DFT results

Ta$_2$Mn$_2$NbNi in C2/m, no. 12 by RPA@r2SCAN => energy of mixing from Ta2Nb3Ni and Ta2Mn3Ni in the R-3m structure 27.61 meV/atom